Simulation summary

Tl2ZrTa2WO11 (space group P-1), (01-1) surface by r²SCAN -> surface energy per unit area 0.7 J m⁻²
BeIn2SnAs2P2 (space group Fmm2) by HSE06 -> calculated minimum direct band gap 1.19 eV